[HSE06] Ir₃Pt(100) (I4/mmm, no. 139), film thickness 3.8 Å (remark: doubtful: it includes the strain energy of another functional's geometry): specific surface energy = 2.87 J/m^2
[PBEsol] Cu₂SiTe₃(100) (Imm2, no. 44), film thickness 4.2 Å: specific surface energy = 0.36 J/m^2
[MACE-MPA-0 (machine-learned potential)] MgLa₂Co₂(010) (Immm, no. 71), film thickness 11.4 Å: specific surface energy = 0.78 J/m^2
[r²SCAN+D3(BJ)-ATM] Mg₃Sc₄Rh(110) (P4/mmm, no. 123), film thickness 9.2 Å (remark: doubtful: it includes the strain energy of another functional's geometry): specific surface energy = 1.30 J/m^2
[LDA] Ti₃FeIr₂(101) (P4/mmm, no. 123), film thickness 14.0 Å (remark: doubtful: it includes the strain energy of another functional's geometry): specific surface energy = 2.91 J/m^2
[optPBE-vdW] ScZn₂(101̄0) (P6₃/mmc, no. 194), film thickness 13.5 Å (remark: doubtful: it includes the strain energy of another functional's geometry): specific surface energy = 1.26 J/m^2
[r²SCAN+SOC] PdAuIn(112̄0) (R3̄m, no. 166), film thickness 6.6 Å (remark: doubtful: it includes the strain energy of another functional's geometry): specific surface energy = 0.85 J/m^2
[PET-MAD-S 1.6 (machine-learned potential)] NiCuSb₂(101̄0) (P3̄m1, no. 164), film thickness 3.5 Å: specific surface energy = 0.62 J/m^2
[PET-OMat-S (machine-learned potential)] RbAuS₂(101) (P4/mbm, no. 127), film thickness 14.5 Å: specific surface energy = 0.54 J/m^2
[PET-OMAD-S (machine-learned potential)] Sc₅Rh₄Sn(110) (P4/mmm, no. 123), film thickness 4.4 Å: specific surface energy = 1.37 J/m^2
[rigid-ion Morse (force field)] SnO₂(001) (Pnma, no. 62), film thickness 5.6 Å: specific surface energy = 1.36 J/m^2
[r²SCAN+SOC] Zr₃Pt₃ZnAl₂(010) (Amm2, no. 38), film thickness 6.1 Å (remark: doubtful: it includes the strain energy of another functional's geometry): specific surface energy = 2.18 J/m^2
[LDA] Ba3MgGe2 (Ibam), (100) surface, 11.5 Å film (remark: doubtful: it includes the strain energy of another functional's geometry): specific surface energy = 0.71 J/m^2
[HISS] HfZr₃CN₃(110) (P4mm, no. 99), film thickness 11.4 Å (remark: doubtful: it includes the strain energy of another functional's geometry): specific surface energy = 1.72 J/m^2
[r²SCAN] ScHf₂Zr₃N₆(010) (C2/m, no. 12), film thickness 9.6 Å: specific surface energy = 3.04 J/m^2
[r²SCAN] HfTi2C2N (P3m1), (11-20) surface, 6.2 Å film: specific surface energy = 3.45 J/m^2
[HSE06] AgSn₄Sb₅(110) (I4/mmm, no. 139), film thickness 12.0 Å (remark: doubtful: it includes the strain energy of another functional's geometry): specific surface energy = 0.23 J/m^2
[HSE06] RhAl3 (P63/mmc), (11-20) surface, 4.3 Å film (remark: doubtful: it includes the strain energy of another functional's geometry): specific surface energy = 1.47 J/m^2
[PBEsol] Ni2CuIn2 (P-3m1), (10-10) surface, 14.3 Å film: specific surface energy = 1.66 J/m^2
[r²SCAN] TaPt₅(010) (Cmmm, no. 65), film thickness 17.7 Å: specific surface energy = 1.69 J/m^2
[r²SCAN+D3(BJ)-ATM] V3Mo2Ru (Cmmm), (010) surface, 12.8 Å film: specific surface energy = 3.20 J/m^2
[PBEsol] VPd₆Cu₅(010) (Cmmm, no. 65), film thickness 5.8 Å: specific surface energy = 1.80 J/m^2
[r²SCAN+D3(BJ)] orthorhombic Cu2GeSe3 (Imm2), (010) surface, 11.7 Å film (remark: doubtful: it includes the strain energy of another functional's geometry): specific surface energy = 0.49 J/m^2
[PBEsol] HfTiCoIn(110) (P4mm, no. 99), film thickness 6.3 Å: specific surface energy = 1.47 J/m^2